Simulation summary

Pd₃AgCu₂Sn₂ (No. 6)
functional: DFT-LDA
remark: doubtful: it includes the strain energy of another functional's geometry
enthalpy of formation: -0.2 eV per atom

Ga₃Al₂Sb₃Bi₂ (No. 160)
functional: r2SCAN meta-GGA
remark: doubtful: it includes the strain energy of another functional's geometry
enthalpy of formation: -0.1 eV per atom

TiPtSSe3 (P3m1)
functional: DFT-LDA
remark: doubtful: it includes the strain energy of another functional's geometry
enthalpy of formation: -0.8 eV per atom

MnRu3Pt2Pd2 (Pmmm)
functional: DFT (PBEsol)
remark: not the ground state
enthalpy of formation: 0.0 eV per atom

ZrGe₂SiO₈ (No. 1)
functional: PW91
remark: doubtful: it includes the strain energy of another functional's geometry
enthalpy of formation: -2.3 eV per atom

BaIn2 (P4/nmm)
functional: PET-OMAD-S (machine-learned potential)
enthalpy of formation: -0.5 eV per atom

YSc₂In₂N₅ (No. 166)
functional: DFT (PBE)
remark: doubtful: it includes the strain energy of another functional's geometry
enthalpy of formation: -0.9 eV per atom

CoFeNi₂ (No. 47)
functional: MACE-MPA-0 (machine-learned potential)
remark: not the ground state
enthalpy of formation: 0.0 eV per atom